Relaxed structures from a DFT study of SiH3SiHSiH3 adsorbed on Si-terminated tetragonal MoSi2(112) precovered with 2.4 (CH3)3CN per nm²

They can include metastable forms and reference structures, such as a clean host or a free molecule. Learned potentials proposed many of the starting structures, and made any amorphous part.

A slab (C16H43Mo32N4Si83), relaxed in rev-vdW-DF2 with the first 64 atoms held:
178
Lattice="12.8556 0 0 -0.0108 12.8556 0 0 0 27.5" pbc="T T F"
Si 0.033 0.033 6
Si 6.461 0.033 6
Si 3.244 3.247 6
Si 9.672 3.247 6
Si 0.028 6.461 6
Si 6.456 6.461 6
Si 3.239 9.675 6
Si 9.667 9.675 6
Si 4.03 0.817 6.673
Si 10.458 0.817 6.673
Si 0.814 4.031 6.673
Si 7.242 4.031 6.673
Si 4.025 7.245 6.673
Si 10.453 7.245 6.673
Si 0.808 10.459 6.673
Si 7.236 10.459 6.673
Mo 1.63 1.631 7.321
Mo 8.058 1.631 7.321
Mo 4.841 4.845 7.321
Mo 11.269 4.845 7.321
Mo 1.624 8.059 7.321
Mo 8.052 8.059 7.321
Mo 4.836 11.273 7.321
Mo 11.263 11.273 7.321
Si 5.657 2.445 7.968
Si 12.085 2.445 7.968
Si 2.44 5.659 7.968
Si 8.868 5.659 7.968
Si 5.652 8.873 7.968
Si 12.079 8.873 7.968
Si 2.435 12.087 7.968
Si 8.863 12.087 7.968
Si 0.015 0.015 8.641
Si 6.443 0.015 8.641
Si 3.226 3.229 8.641
Si 9.654 3.229 8.641
Si 0.01 6.443 8.641
Si 6.438 6.443 8.641
Si 3.221 9.657 8.641
Si 9.649 9.657 8.641
Mo 4.042 0.829 9.289
Mo 10.47 0.829 9.289
Mo 0.826 4.043 9.289
Mo 7.253 4.043 9.289
Mo 4.037 7.257 9.289
Mo 10.465 7.257 9.289
Mo 0.82 10.471 9.289
Mo 7.248 10.471 9.289
Si 1.642 1.643 9.937
Si 8.069 1.643 9.937
Si 4.853 4.857 9.937
Si 11.281 4.857 9.937
Si 1.636 8.071 9.937
Si 8.064 8.071 9.937
Si 4.847 11.285 9.937
Si 11.275 11.285 9.937
Si 5.639 2.427 10.609
Si 12.066 2.427 10.609
Si 2.422 5.641 10.609
Si 8.85 5.641 10.609
Si 5.633 8.855 10.609
Si 12.061 8.855 10.609
Si 2.417 12.069 10.609
Si 8.845 12.069 10.609
Mo 0.018 0.021 11.295
Mo 6.447 0.017 11.287
Mo 3.22 3.235 11.276
Mo 9.661 3.225 11.303
Mo 0.023 6.439 11.315
Mo 6.444 6.452 11.256
Mo 3.228 9.674 11.291
Mo 9.653 9.661 11.3
Si 4.017 0.823 11.813
Si 7.23 4.029 11.847
Si 4.003 7.24 11.791
Si 10.433 0.841 11.865
Si 0.812 4.033 11.88
Si 10.458 7.22 11.88
Si 0.827 10.446 11.896
Si 7.239 10.454 11.866
Si 1.619 1.605 12.625
Si 11.225 11.24 12.604
Si 4.793 11.273 12.642
Si 8.022 1.603 12.722
Si 4.848 4.832 12.663
Si 11.259 4.829 12.727
Si 8.038 8.025 12.674
Si 1.648 8.05 12.778
Mo 5.603 2.433 13.141
Mo 8.827 5.62 13.136
Mo 12.088 2.413 13.211
Mo 2.46 5.593 13.174
Mo 5.622 8.849 13.16
Mo 12.078 8.855 13.168
Mo 2.393 12.082 13.208
Mo 8.82 12.069 13.19
Si 6.509 6.429 13.84
Si 0.043 0.049 13.903
Si 6.452 0.036 13.9
Si 3.273 3.251 13.895
Si 9.403 3.278 13.883
Si 12.743 6.519 13.924
Si 9.72 9.434 13.866
Si 3.274 9.517 13.918
Si 4.007 0.853 14.24
Si 4.155 7.083 14.194
Si 10.569 0.599 14.306
Si 6.992 10.557 14.32
Si 0.975 3.811 14.371
Si 10.417 7.104 14.419
Si 0.558 10.578 14.424
Si 7.092 4.024 14.486
N 10.534 2.312 14.921
N 8.712 10.481 14.935
N 0.969 5.538 15.016
N 2.313 10.633 14.994
H 11.496 4.521 16.001
H 4.588 11.783 16.037
H 2.698 7.399 16.147
H 2.324 0.311 16.219
H 10.66 11.781 16.343
H 12.795 2.11 16.43
C 10.651 2.568 16.406
H 9.765 4.55 16.358
H 3.395 5.779 16.447
H 11.039 10.045 16.396
C 8.907 10.495 16.441
C 1.229 5.841 16.503
H 0.174 7.75 16.49
H 4.566 10.064 16.512
C 2.597 10.995 16.451
H 8.018 12.487 16.531
H 8.487 2.363 16.611
C 10.718 4.072 16.633
H 9.241 8.335 16.62
H 5.264 5.218 16.663
C 2.594 6.474 16.73
H 7.527 8.816 16.693
C 4.102 11.046 16.695
H 0.854 12.283 16.729
Si 6.434 4.279 16.755
C 10.359 10.818 16.786
C 1.95 12.331 16.834
H 11.749 0.752 16.89
H 2.003 3.842 16.93
H 11.995 6.374 16.932
H 9.409 0.904 17.045
C 11.876 1.844 16.97
C 0.149 6.793 17.033
C 8.548 9.106 16.991
H 6.909 11.177 16.985
C 9.407 1.999 17.096
H 4.073 2.134 17.135
C 7.954 11.523 17.052
H 2.432 8.947 17.179
H 0.891 9.845 17.183
H 0.265 4.038 17.297
C 1.235 4.538 17.31
H 6.243 1.099 17.366
C 1.976 9.924 17.355
Si 5.46 2.337 17.667
H 10.922 4.3 17.69
H 4.301 11.336 17.739
H 2.718 6.719 17.798
H 8.686 6.314 17.888
H 10.487 10.878 17.878
H 2.18 12.547 17.889
H 11.997 2.086 18.037
H 0.331 6.999 18.1
H 8.602 9.114 18.091
H 8.186 11.675 18.118
H 9.385 2.294 18.156
H 1.486 4.761 18.359
Si 7.733 5.302 18.436
H 2.137 10.19 18.411
H 5.35 2.447 19.16
H 8.532 4.314 19.226
H 6.817 6.003 19.393

A slab (C16H43Mo32N4Si83), relaxed in rev-vdW-DF2 with the first 64 atoms held:
178
Lattice="12.8556 0 0 -0.0108 12.8556 0 0 0 27.5" pbc="T T F"
Si 0.033 0.033 6
Si 6.461 0.033 6
Si 3.244 3.247 6
Si 9.672 3.247 6
Si 0.028 6.461 6
Si 6.456 6.461 6
Si 3.239 9.675 6
Si 9.667 9.675 6
Si 4.03 0.817 6.673
Si 10.458 0.817 6.673
Si 0.814 4.031 6.673
Si 7.242 4.031 6.673
Si 4.025 7.245 6.673
Si 10.453 7.245 6.673
Si 0.808 10.459 6.673
Si 7.236 10.459 6.673
Mo 1.63 1.631 7.321
Mo 8.058 1.631 7.321
Mo 4.841 4.845 7.321
Mo 11.269 4.845 7.321
Mo 1.624 8.059 7.321
Mo 8.052 8.059 7.321
Mo 4.836 11.273 7.321
Mo 11.263 11.273 7.321
Si 5.657 2.445 7.968
Si 12.085 2.445 7.968
Si 2.44 5.659 7.968
Si 8.868 5.659 7.968
Si 5.652 8.873 7.968
Si 12.079 8.873 7.968
Si 2.435 12.087 7.968
Si 8.863 12.087 7.968
Si 0.015 0.015 8.641
Si 6.443 0.015 8.641
Si 3.226 3.229 8.641
Si 9.654 3.229 8.641
Si 0.01 6.443 8.641
Si 6.438 6.443 8.641
Si 3.221 9.657 8.641
Si 9.649 9.657 8.641
Mo 4.042 0.829 9.289
Mo 10.47 0.829 9.289
Mo 0.826 4.043 9.289
Mo 7.253 4.043 9.289
Mo 4.037 7.257 9.289
Mo 10.465 7.257 9.289
Mo 0.82 10.471 9.289
Mo 7.248 10.471 9.289
Si 1.642 1.643 9.937
Si 8.069 1.643 9.937
Si 4.853 4.857 9.937
Si 11.281 4.857 9.937
Si 1.636 8.071 9.937
Si 8.064 8.071 9.937
Si 4.847 11.285 9.937
Si 11.275 11.285 9.937
Si 5.639 2.427 10.609
Si 12.066 2.427 10.609
Si 2.422 5.641 10.609
Si 8.85 5.641 10.609
Si 5.633 8.855 10.609
Si 12.061 8.855 10.609
Si 2.417 12.069 10.609
Si 8.845 12.069 10.609
Mo 0.02 0.021 11.348
Mo 6.453 0.013 11.276
Mo 3.215 3.24 11.277
Mo 9.662 3.224 11.301
Mo 0.021 6.441 11.313
Mo 6.445 6.45 11.251
Mo 3.233 9.658 11.257
Mo 9.651 9.663 11.307
Si 4.014 0.821 11.805
Si 7.223 4.033 11.838
Si 4.026 7.228 11.823
Si 10.443 0.833 11.908
Si 0.819 4.034 11.907
Si 10.447 7.23 11.872
Si 0.814 10.464 11.886
Si 7.243 10.453 11.86
Si 1.644 8.014 12.636
Si 4.8 11.263 12.613
Si 1.622 1.609 12.661
Si 8.024 1.604 12.689
Si 4.84 4.831 12.695
Si 11.259 4.841 12.738
Si 8.024 8.025 12.661
Si 11.258 11.251 12.699
Mo 5.604 2.416 13.121
Mo 8.812 5.634 13.134
Mo 12.09 2.444 13.245
Mo 2.455 5.634 13.203
Mo 5.607 8.825 13.16
Mo 12.073 8.857 13.168
Mo 2.46 12.041 13.174
Mo 8.803 12.076 13.183
Si 9.411 3.287 13.848
Si 6.486 6.411 13.836
Si 3.27 9.654 13.834
Si 6.477 0.036 13.889
Si 3.262 3.236 13.891
Si 12.739 6.537 13.917
Si 9.731 9.474 13.859
Si 12.852 0.104 14.003
Si 4.103 0.758 14.225
Si 4.143 7.126 14.29
Si 6.975 10.546 14.29
Si 10.542 0.599 14.388
Si 0.983 3.837 14.446
Si 7.101 3.996 14.443
Si 10.436 7.092 14.39
Si 0.985 10.183 14.374
N 8.673 10.453 14.938
N 10.478 2.346 14.951
N 0.983 5.604 15.011
N 1.086 11.898 15.015
H 10.76 4.766 16.044
H 2.449 7.778 15.98
H 1.22 1.411 16.124
H 4.751 4.294 16.142
H 3.643 11.533 16.119
H 0.718 8.127 16.244
H 2.918 0.988 16.407
C 10.43 2.651 16.44
H 9.08 4.366 16.437
H 10.93 9.995 16.442
C 8.798 10.404 16.449
H 10.509 11.72 16.438
H 8.378 1.92 16.491
H 3.318 5.431 16.517
C 1.236 6.022 16.463
C 1.553 12.127 16.451
Si 6.157 4.063 16.611
C 1.565 7.508 16.577
H 9.144 8.241 16.557
H 7.425 8.712 16.587
H 7.917 12.397 16.609
C 1.882 0.749 16.697
H 12.585 2.821 16.655
C 10.127 4.129 16.672
H 2.608 10.218 16.747
C 10.225 10.738 16.846
C 2.803 11.301 16.791
H 11.944 1.192 16.923
H 11.972 6.336 16.896
C 8.432 8.995 16.931
H 6.77 11.072 16.921
H 2.198 4.122 16.966
C 2.383 5.207 17.043
H 9.583 0.75 17.09
H 5.761 0.868 17.075
C 9.312 1.814 17.067
C 11.747 2.259 17.088
C 7.814 11.404 17.064
H 0.218 10.589 17.218
H 12.363 12.217 17.221
H 12.584 4.716 17.338
C 12.833 5.78 17.298
C 0.433 11.656 17.386
H 5.912 7.09 17.579
H 1.781 7.749 17.63
H 10.297 4.387 17.729
H 1.783 0.989 17.768
H 3.106 11.547 17.821
Si 5.804 2.121 17.896
H 10.33 10.761 17.942
H 8.446 8.96 18.031
H 9.127 2.141 18.102
H 2.514 5.454 18.108
Si 6.538 5.837 18.111
H 7.989 11.49 18.147
H 11.711 2.439 18.174
H 0.156 6.126 18.328
H 7.991 6.101 18.35
H 0.736 11.787 18.435
H 4.465 2.267 18.558
H 6.813 1.925 18.984
H 5.907 5.55 19.441

A slab (C16H36Mo32N4Si80), relaxed in rev-vdW-DF2 with the first 64 atoms held:
168
Lattice="12.8556 0 0 -0.0108 12.8556 0 0 0 27.5" pbc="T T F"
Si 0.033 0.033 6
Si 6.461 0.033 6
Si 3.244 3.247 6
Si 9.672 3.247 6
Si 0.028 6.461 6
Si 6.456 6.461 6
Si 3.239 9.675 6
Si 9.667 9.675 6
Si 4.03 0.817 6.673
Si 10.458 0.817 6.673
Si 0.814 4.031 6.673
Si 7.242 4.031 6.673
Si 4.025 7.245 6.673
Si 10.453 7.245 6.673
Si 0.808 10.459 6.673
Si 7.236 10.459 6.673
Mo 1.63 1.631 7.321
Mo 8.058 1.631 7.321
Mo 4.841 4.845 7.321
Mo 11.269 4.845 7.321
Mo 1.624 8.059 7.321
Mo 8.052 8.059 7.321
Mo 4.836 11.273 7.321
Mo 11.263 11.273 7.321
Si 5.657 2.445 7.968
Si 12.085 2.445 7.968
Si 2.44 5.659 7.968
Si 8.868 5.659 7.968
Si 5.652 8.873 7.968
Si 12.079 8.873 7.968
Si 2.435 12.087 7.968
Si 8.863 12.087 7.968
Si 0.015 0.015 8.641
Si 6.443 0.015 8.641
Si 3.226 3.229 8.641
Si 9.654 3.229 8.641
Si 0.01 6.443 8.641
Si 6.438 6.443 8.641
Si 3.221 9.657 8.641
Si 9.649 9.657 8.641
Mo 4.042 0.829 9.289
Mo 10.47 0.829 9.289
Mo 0.826 4.043 9.289
Mo 7.253 4.043 9.289
Mo 4.037 7.257 9.289
Mo 10.465 7.257 9.289
Mo 0.82 10.471 9.289
Mo 7.248 10.471 9.289
Si 1.642 1.643 9.937
Si 8.069 1.643 9.937
Si 4.853 4.857 9.937
Si 11.281 4.857 9.937
Si 1.636 8.071 9.937
Si 8.064 8.071 9.937
Si 4.847 11.285 9.937
Si 11.275 11.285 9.937
Si 5.639 2.427 10.609
Si 12.066 2.427 10.609
Si 2.422 5.641 10.609
Si 8.85 5.641 10.609
Si 5.633 8.855 10.609
Si 12.061 8.855 10.609
Si 2.417 12.069 10.609
Si 8.845 12.069 10.609
Mo 0.012 0.025 11.298
Mo 6.445 0.023 11.289
Mo 3.224 3.23 11.271
Mo 9.665 3.223 11.287
Mo 0.025 6.439 11.315
Mo 6.443 6.45 11.258
Mo 3.229 9.672 11.296
Mo 9.652 9.663 11.301
Si 4.018 0.828 11.84
Si 4.01 7.23 11.788
Si 10.431 0.84 11.869
Si 0.807 4.032 11.877
Si 7.234 4.028 11.878
Si 10.461 7.224 11.889
Si 0.827 10.449 11.894
Si 7.24 10.453 11.867
Si 1.618 1.602 12.627
Si 4.838 4.83 12.648
Si 11.222 11.242 12.608
Si 4.79 11.278 12.643
Si 8.025 1.603 12.711
Si 11.264 4.843 12.732
Si 8.037 8.02 12.678
Si 1.644 8.042 12.767
Mo 8.82 5.617 13.126
Mo 5.604 2.429 13.15
Mo 12.067 2.422 13.216
Mo 2.461 5.58 13.166
Mo 5.624 8.85 13.156
Mo 12.082 8.855 13.164
Mo 2.388 12.088 13.201
Mo 8.819 12.065 13.195
Si 9.407 3.294 13.846
Si 6.441 0.027 13.894
Si 0.034 0.058 13.908
Si 3.263 3.231 13.881
Si 6.47 6.437 13.853
Si 12.758 6.522 13.946
Si 9.726 9.42 13.868
Si 3.274 9.523 13.913
Si 4.086 7.141 14.191
Si 10.55 0.616 14.324
Si 4.021 0.841 14.306
Si 6.993 10.546 14.323
Si 0.975 3.801 14.357
Si 10.424 7.085 14.446
Si 0.564 10.582 14.401
Si 7.06 4.09 14.454
N 10.49 2.337 14.93
N 8.713 10.467 14.935
N 1.002 5.52 15.018
N 2.312 10.628 14.99
H 11.481 4.554 15.982
H 4.579 11.747 16.073
H 2.33 0.264 16.291
H 2.899 7.239 16.255
H 10.687 11.718 16.335
C 10.566 2.628 16.413
H 9.751 4.642 16.358
H 3.477 5.555 16.411
H 11.028 9.973 16.401
C 8.906 10.472 16.441
H 12.68 2.056 16.48
C 1.307 5.766 16.507
H 0.329 7.711 16.493
H 4.56 10.015 16.499
C 2.588 10.944 16.455
H 8.065 12.482 16.527
H 8.385 2.599 16.61
C 10.692 4.135 16.62
H 9.18 8.301 16.615
H 7.482 8.834 16.7
C 4.093 10.991 16.709
H 0.843 12.23 16.743
C 2.724 6.278 16.759
C 10.366 10.765 16.785
H 1.956 3.715 16.907
C 1.937 12.268 16.872
H 11.556 0.77 16.965
H 9.19 1.061 17.029
C 11.742 1.856 17.017
H 12.12 6.382 16.996
C 8.512 9.091 16.992
H 6.925 11.201 16.99
C 9.273 2.152 17.085
C 0.29 6.769 17.059
H 2.388 8.862 17.061
C 7.978 11.523 17.054
H 0.223 4.002 17.225
H 0.875 9.798 17.169
C 1.217 4.444 17.282
C 1.966 9.839 17.314
H 10.915 4.359 17.675
H 2.867 6.436 17.84
H 4.285 11.25 17.761
H 10.494 10.828 17.877
H 2.146 12.445 17.939
H 11.865 2.12 18.078
H 9.278 2.441 18.148
H 0.512 6.991 18.115
H 8.573 9.1 18.092
H 8.22 11.671 18.118
H 1.445 4.628 18.344
H 2.163 10.033 18.38
